GaSiO3 in P-31m | hybrid DFT (HSE06) | ΔHf: -2.4 eV per atom